Calculated properties

| Crystal | System | Functional | Remark | Shortest bond length V-O [Å] | Longest bond length V-O [Å] | Bond length V-O (to the surface) [Å] | Height above the adsorbate-free surface's top heavy atom [Å] |
|---|---|---|---|---|---|---|---|
| low-cristobalite SiO2 (101) facet terminated by single silanols at 4.9/nm² | V atom (in C3H8O3V; bonded to 3 O, and to O of the surface) of the adsorbed product of the step O-VO(OiPr)2* + H2O → O-VO(OH)(OiPr)* + iPrOH (earlier: VO(OiPr)3 binds at O-H and loses OiPr as iPrOH), areal coverage of 0.61 per square nanometer | r²SCAN+rVV10 | the product may have lower forms | 1.60 | 1.77 | 1.78 | 1.2 |